Calculated properties

compound	symmetry	system	theory	remark	result
CrB-type scandium monosilicide	-	biaxial ε$_∥$ = +1%, (100) plane	mBEEF	-	atomic volume 18.3 A^3/atom
MgZnSe$_2$	R3m	biaxial ε$_∥$ = +0.8%, (10-10) plane	PBEsol	-	hole effective mass (harmonic mean over directions) 0.340 m_0; strain energy per atom 0.860 meV/atom; mean biaxial stress (tension positive) 0.709 GPa
Ta2GaC MAX phase	P63/mmc	-1% biaxial strain in the (0001) plane	PET-MAD-S 1.6 (machine-learned potential)	-	strain energy per atom 2.454 meV/atom; mean biaxial stress (tension positive) -2.857 GPa
Fe$_3$Co$_4$Si	I4/mmm	-	HSE06	-	shear sound speed (polycrystalline) 3.983 km s⁻¹; Debye temperature from elastic constants 583.3 K
FeGa4Al	I4/mcm	-	MACE-MPA-0 (machine-learned potential)	-	VRH shear modulus G 41.52 GPa; E$_{VRH}$ 104.0 GPa; elastic tensor component C$_{11}$ 116.0 GPa; elastic tensor component C$_{12}$ 47.70 GPa; elastic tensor component C$_{13}$ 31.36 GPa; elastic tensor component C$_{33}$ 182.9 GPa
Bi$_2$S$_2$Te	Immm	-	rev-vdW-DF2	-	Debye temperature from elastic constants 128.8 K
hexagonal molybdenum disilicide	-	biaxial ε$_∥$ = +1.6%, (10-10) plane	BEEF-vdW	-	strain energy per atom 9.896 meV/atom; mean biaxial stress (tension positive) 7.364 GPa
CoPd$_3$In$_2$	Cm	-	HSE06	-	average DOS within approximately ±0.4 eV of the Fermi level 0.297 states/eV per atom; electron spin polarization in an energy window around E$_F$ -2.59 %; max. atomic spin moment m$_s$ 1.971 μ_B
In7GaP5Sb3	R3m	-	PET-MAD-S 1.6 (machine-learned potential)	-	VRH shear modulus G 26.66 GPa; E$_{VRH}$ 68.99 GPa; elastic tensor component C$_{11}$ 95.21 GPa; elastic tensor component C$_{12}$ 37.50 GPa; elastic tensor component C$_{13}$ 32.06 GPa; elastic tensor component C$_{33}$ 109.3 GPa
Zn4Be3S6Se	R3m	-	r²SCAN	-	mass density 3.735 g/cm³; mean nearest-neighbor separation 2.217 Å; length of lattice vector a 3.687 Å; unit-cell edge length c 63.45 Å; Zn-site bond length averaged over the 4 nearest neighbours 2.302 Å
Co$_3$AgCu$_4$	Cm	-	r²SCAN	-	net magnetization 0.68 Bohr magnetons per atom
Sb$_2$CuCS$_2$	P3m1	-	SevenNet-0 (machine-learned potential)	doubtful: it relaxed to a cell whose proportions differ from the given one's by over 8%	formation energy 0.41 eV/atom
RuTi$_3$Al$_4$	P4/mmm	constrained to the RuCu$_3$Al$_4$ lattice	LDA	-	average DOS within approximately ±0.2 eV of the Fermi level 0.816 states/eV per atom
Ba$_2$GeTe$_4$	P2$_1$/m	-	DD-r2SCANH	-	calculated minimum direct band gap 1.540 eV
NiAs-type scandium monotelluride	-	-	MS2	-	average DOS within approximately ±0.2 eV of the Fermi level 0.764 states/eV per atom
ZnAl$_2$GeO$_6$	R3	-	SevenNet-l3i5+D3(BJ) (machine-learned potential)	-	B$_0$ 206 GPa